Calculated properties

At the DFT-HSE06 level, In$_{4}$Ga$_{3}$P$_{3}$As$_{4}$ (R3m, No. 160) (under an applied pressure of 4.5 GPa) shows a theoretical VBM–CBM gap of 1.07 eV.
According to MACE-MPA-0 (machine-learned potential), MnPt14Sn (P4/mmm) has a compression modulus of 231 GPa.
According to DFT (LDA), FePt2Zn (Pmmm) (spins 120° spiral) has a magnetic moment of 0.00 μB per atom.
According to DFT-PBEsol, Pt$_{9}$LiAg$_{2}$ (P-3m1, No. 164) has a volume of 14.9 Å³ per atom.
According to MS0, NdPt$_{2}$SiGe (I4mm, No. 107) ([001]–[100] shear strain: +2.4%) has a magnetic moment of 0.65 μB per atom.
At the DFT-HSE06 level, Cd$_{2}$BiPO$_{6}$ (Cmc2$_{1}$, No. 36) shows a formation energy per atom of -1.70 eV/atom.
At the PET-MAD-S 1.6 (machine-learned potential) level, NbV2Sb (Cmcm) shows a volume of 17.2 Å³ per atom.
According to DFT-PBEsol, MnRu$_{2}$PtNi$_{4}$ (P4/mmm, No. 123) has a speed of sound (shear waves, polycrystal) of 3.079 km/s and a θ$_{D}$^el of 448.2 K.
At the DFT (LDA) level, USn (Pm-3m, No. 221) shows a magnetic moment of 1.44 μB per atom.
According to DFT-r2SCAN, BeCu$_{4}$S$_{5}$ (R3m, No. 160) has a N(E) within ~0.2 eV of E$_{F}$ of 0.636 states/eV per atom.
According to DFT-PBEsol, Co3Ni (P-6m2) (remark: doubtful: differences from other cells or methods may come from unequal k-meshes, smearings or other settings) has an E$_{MCA}$ (positive: easy axis, negative: easy plane) of 0.016 meV per atom and a magnetocrystalline anisotropy energy density (positive for an easy axis) of 0.244 MJ/m³.
At the MACE-MPA-0 (machine-learned potential) level, MnCu$_{2}$ (Cmcm, No. 63) shows a formation energy per atom of 0.08 eV/atom.
According to DFT-r2SCAN, Ta6AlGaP (P-6) has a N(E) within ~0.2 eV of E$_{F}$ of 0.481 states/eV per atom.
According to PET-MAD-S 1.6 (machine-learned potential), HfTi2PdNi3P4 (Pm) (at 6 GPa) has a volume of 13.7 Å³ per atom.
At the DFT-PBEsol level, TlCaSbCl$_{6}$ (P312, No. 149) shows a formation energy per atom of -1.46 eV/atom.
According to DFT-PBEsol, TiSn3S6Se2 (C2) has a volume of 23.1 Å³ per atom.
At the HSE12 level, Cs$_{2}$NaLi$_{2}$Br$_{5}$ (P1, No. 1) (uniaxial ε_[100] = +3%, ε$_{⊥}$ = 0) shows a theoretical VBM–CBM gap of 5.74 eV.
At the optPBE-vdW level, ScTeCl (Pmmn, No. 59) (remark: without LO-TO splitting) shows a maximum zone-center phonon frequency (no LO-TO splitting) of 283 cm⁻¹.
According to TASK, Pt6FeCo5 (Immm) has a magnetic moment of 1.39 μB per atom.
According to HSE03, Mn$_{5}$Pb$_{2}$Al (I4/mmm, No. 139) (remark: doubtful: it relaxed to a cell whose proportions differ from the given one's by over 8%) has a volume of 20.1 Å³ per atom.
According to DFT-PBEsol, TiTa$_{2}$NiAl$_{8}$ (Fmmm, No. 69) (Fmmm ordering, 100% unlike pairs) has a formation energy per atom of -0.27 eV/atom.
At the SevenNet-0 (machine-learned potential) level, Y$_{3}$BiO$_{7}$ (Cmcm, No. 63) (remark: without LO-TO splitting) shows a maximum zone-center phonon frequency (no LO-TO splitting) of 672 cm⁻¹.
According to DFT-HSE06, Hf4CAs (I41md) (remark: doubtful: it includes the strain energy of another functional's geometry) has a formation energy per atom of -0.60 eV/atom.
At the DFT-PBEsol level, Pb$_{4}$GeS$_{2}$Se$_{3}$ (R3m, No. 160) (same cell size and shape as Pb$_{4}$SnS$_{2}$Se$_{3}$) shows a theoretical minimum direct band gap of 0.260 eV.
According to rVV10, ZrNbSe3Te (Pm) (-3% biaxial strain in the (001) plane) has a volume of 24.4 Å³ per atom.
At the EAM (force field) level, ZrAgAl (Imma, No. 74) shows a volume of 18.6 Å³ per atom.
At the DFT (LDA) level, Cr$_{6}$Al$_{2}$GaB$_{6}$ (C2/m, No. 12) shows a theoretical VBM–CBM gap of 0.00 eV.
According to HSE06+D3, CO2 (Pnma) (at 1 GPa) has a theoretical minimum direct band gap of 8.549 eV and a directionally averaged hole effective mass (harmonic mean) of 3.552 m0.
According to DFT-PBEsol, Mg$_{3}$ZnGe$_{2}$Si$_{2}$O$_{12}$ (P1, No. 1) has a CBM effective mass of 0.39 m0.
At the DFT-r2SCAN level, Ca$_{4}$Au$_{4}$AlCd (Pmmm, No. 47) shows a crystal density of 7.551 g/cc, a nearest-neighbor distance averaged over all atoms of 2.893 Å, a unit cell dimension a of 4.318 Å, a length of lattice vector b of 6.261 Å, a lattice parameter c of 8.848 Å and an average distance from the Au site to its first coordination shell of 2.985 Å.
According to SevenNet-l3i5 (machine-learned potential), CrRh6Ru (P4/mmm) has a volume of 14.0 Å³ per atom.
According to vdW-DF-cx, ZrNiSb (Cmcm) has a N(E) within ~0.2 eV of E$_{F}$ of 0.711 states/eV per atom.